Computed values

At the HSE06 hybrid DFT level, InSe2 [C2/m] shows a theoretical minimum direct band gap of 1.19 eV.

At the r2SCAN meta-GGA level, orthorhombic Zr3CuGa3 [Cmcm, #63] shows a ρ_calc of 7.20 g/cm3, an E_hull (compound itself excluded from the hull) of 66 meV/atom, an E_coh per atom of 4.77 eV per atom and a density of states at the Fermi level of 0.58 per eV per atom.

At the an estimate of Ce³⁺'s light (r2SCAN+U ΔSCF and a learned potential's force constants, scaled to measurement) level, orthorhombic YAlSiO5 [Pbam, #55] shows a predicted energy of the 5d–4f luminescence of Ce³⁺ of 3.07 eV.

At the r2SCAN+U level, a neutral O vacancy in pre-perovskite PbTiO3 [I4/m] shows a change in net magnetic moment per vacancy of 0.00 Bohr magnetons.

At the r2SCAN meta-GGA level, Hf3ZrN2 [P63/mmc] shows a magnetization M of 0.00 μB per atom.

At the r2SCAN meta-GGA level, tetragonal Y2Sc6O [I4/mmm, #139] shows a V/N of 23.8 Å^3/atom.

According to r2SCAN meta-GGA, triclinic BiMoO4 [P-1, #2] has a shear modulus μ of 29 GPa and a Young's modulus of 71 GPa.

At the r2SCAN with independent particles and HSE06's gap, where absorption reaches 1 per μm level, triclinic TlAg15Ga16Se24S8 [P1, #1] (gap: HSE06, wavelength: 589, thickness: 500) (remark: by direct transitions alone, 0.29 eV above the indirect gap) shows an absorption onset (α = 1 μm⁻¹) of 1.66 eV.